Computed values

[rev-vdW-DF2] m-HfO2(-111) surface without adsorbates, band of the C-H stretch of CH3 bonded to N (the lower in wavenumber of 2 such; one mode per cell) at the reacting site after the step SiMe2(NMe2)2 → SiMe2(NMe2)* + NMe2*, 1.3 nm² cell (remark: not checked against measurements; the product may have lower forms): out-of-plane IR intensity per cell = 3.4 km/mol
[RPBE on r²SCAN geometries] Mo2C (#60), vacancy-mediated migration of titanium, on Mo's site, paired with a vacancy of Mo, axes a < c < b (remark: not checked against measurements): solute–vacancy binding enthalpy at 0 K (positive when the pair is bound) = 0.01 eV
[r2SCAN meta-GGA] boron substituting for carbon with added hydrogen close to the interface of SiO2 with the (0001) and (000-1) faces of 4H-SiC, 3.8 Å into the 4H-SiC from interface 1, the Si face, (0001), of 4H-SiC against SiO2 (remark: one site in one model; not checked against measurements): E_bind(H) w.r.t. H_i 7.0 Å into 4H-SiC, positive if bound, EF at VBM(4H-SiC) = 1.27 eV, H binding energy, interstitial reference 7.0 Å into the 4H-SiC (positive = bound), EF at the 4H-SiC midgap = 1.66 eV
[rev-vdW-DF2] bilayer of ZrSSe (Se-Zr-S from the bottom) on ZrSSe (S-Zr-Se from the bottom) in AbC BcA stacking, sites lettered from the bottom, anions in capitals (remark: not checked against measurements): VBM relative to the vacuum level above = -5.941 eV, E_CBM w.r.t. the vacuum above the top surface = -5.406 eV
[r2SCAN meta-GGA] diamond cubic Si (#227), aluminum–iron complex (Al(Si)–Fe(i)), net spin 4 μB at charge +1 and 3 μB at charge 0 (remark: one charge would lose its carrier to a band; such values missed their lab check): energy released on relaxing charge state +1 from the equilibrium geometry of charge state 0 to its own = 0.07 eV, mean number of phonons emitted (Huang–Rhys factor) on relaxing in charge state +1 from the charge 0 geometry = 4.0, effective phonon energy ħΩ in charge state +1, along the +1/0 configuration coordinate = 17 meV, energy released on relaxing charge state 0 from the equilibrium geometry of charge state +1 to its own = 0.09 eV, mean number of phonons emitted (Huang–Rhys factor) on relaxing in charge state 0 from the charge +1 geometry = 5.4, effective phonon energy ħΩ in charge state 0, along the +1/0 configuration coordinate = 17 meV
[RPBE ΔSCF on r²SCAN+rVV10 geometries] bare Mo(110), C atom (bonded to 2 H, and to 3 Mo of the surface) of intact adsorbed CH2, coverage 0.89 per nm² (remark: not checked against measurements): XPS chemical shift of C 1s vs. C bonded to 4 H in CH4(g) (adsorbate-free surface work function added) = -2.94 eV
[r²SCAN+rVV10] supported Sn2 cluster on low-cristobalite SiO2(101) covered with OSiMe3 at 2.4 groups/nm² and OH at 2.4 groups/nm², lowest heaped or upright form (remark: may include a change of the surface itself; an atom lies within the surface): minimum intra-cluster Sn-Sn bond length = 2.77 Å, closest contact with a surface O atom = 2.54 Å, net atomic charge summed over the cluster, Bader method = 0.15 e, sum of the Hirshfeld spin moments of the cluster atoms = 1.7 μB, metal–support adhesion energy of the whole cluster, with the free cluster held in its adsorbed shape (positive if bound) = 0.58 eV
[DFT-LDA] cation-anion co-doped bulk AlN in the graphite-like hexagonal phase (sheets held planar, Si replacing 4.17% of cations and C replacing 4.17% of anions), stress-free, one quasi-random Al46Si2C2N46 cell (remark: the same calculation in HSE06 missed its lab check): calculated band gap Eg (counting any defect levels) = 3.32 eV
[RPBE on r²SCAN+rVV10 geometries] single Sc atom on Se-deficient freestanding monolayer InSe, one Se atom removed from the top surface (remark: the same calculation in r2SCAN+rVV10 missed its lab check): saddle-point energy for passing through, measured from the free-atom limit = -2.19 eV, ETS for penetration vs. adatom on the pristine sheet = 0.54 eV
[HSE06 on r²SCAN geometries] (10-10) surface of β-phase Si3N4, originally clean, then O-substituted (2 N replaced by 3 O, 6.0 per nm²), recoil ejection of Si from the surface, kick along the outward normal to the Si atom, which has 4 Si-O bonds to the surface and lies 2.42 Å below the highest atom, 1.32 nm² cell at 0 K (remark: not checked against measurements): unrelaxed binding energy of Si (cost of removal as a neutral atom, all atoms fixed) = 20.72 eV
[DFT (PBEsol)] layered hexagonal (held flat) Al0.67Sc0.33N with Ti on 8.33% of the cation sites and C on 8.33% of the anion sites, stress-free, one quasi-random Al28Sc16Ti4C4N44 cell (remark: not checked against measurements): energy difference from the wurtzite phase, E − E_wurtzite = 27.2 meV per formula unit
[r²SCAN on HSE06 geometries] C (#227), zirconium at a substitutional site (Zr(C)), charge -1, spin 1/2, about D2d symmetry, nucleus: C with 3 C at 1.48 to 1.49 Å and 1 Zr at 1.93 Å, 1.93 Å from the atom with the most spin, mean of 4 alike: Voronoi atomic spin population ρ = 0.024 electrons